Calculated properties

We ran r2SCAN ΔSCF on r2SCAN+rVV10 geometries on a surface Zr atom (bonded to 6 O, and to O of the adsorbate; 1.8 Å below the adsorbate-free surface's top heavy atom) beside the adsorbed product of the step O-Zr(C5H5)(NMe2)2* + O3 → O-Zr(C5H5)(NMe2)(NMeCH2-OOOH)* (earlier: ZrCp(NMe2)3 binds at O-H and loses NMe2 as HNMe2) on hydroxylated m-ZrO₂(1̄11) slab with 4.5 bridge-bonded OH per nm² of surface (coverage 0.75 × 10¹⁴ cm⁻²) (remark: its lab check passed, but had no case like this; its calibration, in a metal, may not carry over; the product may have lower forms; less sure for a transition metal in a compound) and found that its core-level Zr 3d5/2 binding energy (from the vacuum level of the adsorbate-free surface, calibrated to one measured line) is 186.33 eV.